Sc2SbBi (P63/mmc), Cd substituting for Sc, 1 in 16
functional: LDA
electronic density of states near the Fermi level (within about 0.4 eV): 0.296 states/eV per atom

HfPtNiZn (I-4m2), neutral Ni-on-Pt antisite, 32-atom cell
functional: r²SCAN
electronic density of states near the Fermi level (within about 0.4 eV): 0.461 states/eV per atom

TiO (P-62m), Ag substituting for Ti (3-fold site), 1 in 18
functional: GFN1-xTB (tight binding)
electronic density of states near the Fermi level (within about 0.4 eV): 1.410 states/eV per atom

orthorhombic Y₃Sn₂Ge₂ (Cmcm, no. 63)
functional: SG4
electronic density of states near the Fermi level (within about 0.4 eV): 0.386 states/eV per atom
mixing energy relative to Y₃Ge₄ and Y₃Sn₄ in the Cmcm structure: -3.286 meV atom⁻¹

tetragonal Ti₂CoAl₂ (I4mm, no. 107), V_Al (q = 0) (4-fold site), simulation box of 25 atoms
functional: HSE
electronic density of states near the Fermi level (within about 0.4 eV): 0.539 states/eV per atom

Ta2Sn3Se10 (P-1), In substituting for Sn (site 1 of 2), 1 in 6
functional: r²SCAN+D3(BJ)
electronic density of states near the Fermi level (within about 0.4 eV): 0.257 states/eV per atom

MnRhAsO (P4/nmm), neutral Mn vacancy, 32-atom cell
functional: BEEF-vdW
electronic density of states near the Fermi level (within about 0.4 eV): 0.247 states/eV per atom
spin polarization P close to the Fermi level: 25.97 %
total magnetic moment per cell: 5.375 μB
largest local magnetic moment (spin contribution): 4.239 μB

monoclinic Sn₅BiSe₆ (C2/m, no. 12)
functional: r²SCAN+rVV10
electronic density of states near the Fermi level (within about 0.4 eV): 0.317 states/eV per atom

hexagonal Ta₂Nb₃CN₄ (P6̄m2, no. 187)
functional: r²SCAN+rVV10
electronic density of states near the Fermi level (within about 0.4 eV): 0.301 states/eV per atom

C15 TiCo₂, As_Ti, 1 of 8 replaced
functional: HSE
electronic density of states near the Fermi level (within about 0.4 eV): 0.499 states/eV per atom
spin polarization P close to the Fermi level: -1.24 %
total magnetic moment per cell: 17.98 μB
largest local magnetic moment (spin contribution): 1.912 μB

tetragonal SrRuSi₃ (I4mm, no. 107), V_Ru (q = 0), simulation box of 25 atoms
functional: r²SCAN+SOC
electronic density of states near the Fermi level (within about 0.4 eV): 0.382 states/eV per atom

monoclinic Pt₂S₂SeTe (P2/m, no. 10), V_Te (q = 0), simulation box of 24 atoms
functional: HSE
electronic density of states near the Fermi level (within about 0.4 eV): 0.169 states/eV per atom